First-principles data

Compound & Space group & Case & Functional & Remark & Result \\
\hline
β-Ga₂O₃ & - & Cl_O–N_O, charge +1, spin 1/2, on the O site with 3 Ga at a mean 1.91 Å and the O site with 3 Ga at a mean 1.87 Å, about C1 symmetry, nucleus: O with 3 Ga at 1.80 to 1.95 Å, 2.97 Å from the atom with the most spin & DD-PBE0 on HSE06 geometries & - & isotropic ¹⁷O HFCC -4.54 MHz; ¹⁷O anisotropic HFCC A_aniso (A∥ = A_iso + 2A_aniso) -3.42 MHz; ¹⁷O NQCC 6.37 MHz; N↑ − N↓ in the atom's Voronoi cell 0.019 electrons \\
HfZrO₄ & Pc, No. 7 & Ag_Hf defect, polar orthorhombic phase, Hf and Zr in alternate (001) planes, charge +1, spin 1, about C1 symmetry, nucleus: O with 2 Zr at 2.18 to 2.27 Å, 1 Hf at 2.24 Å, 1 O at 2.35 Å and 1 Ag at 2.52 Å, with the most spin & r2SCAN on HSE06 geometries & a lower, rearranged state exists; in a test radical the isotropic part was over 25% off the all-electron value & isotropic ¹⁷O HFCC -43.1 MHz; ¹⁷O anisotropic HFCC A_aniso (A∥ = A_iso + 2A_aniso) -51.4 MHz \\